Experiment gives S (orthorhombic, Fddd) a bulk modulus of 7.7 GPa.
Q: What does PBEsol give for S in Pmma?
A: The bulk modulus K is 33 GPa.

When CoTe (P63/mmc) is measured, the density is 8.77 g/cm³ (B8) and a = 3.89 Å (NiAs type, nominal composition).
Q: What does PBE give for CoTe in #194?
A: The density is 8.876 g/cm^3, the mean nearest-neighbor separation is 2.613 angstrom, the unit-cell parameter a is 3.904 angstrom, the lattice parameter c is 5.289 angstrom and the Co-site bond length averaged over the 8 nearest neighbours is 2.621 angstrom.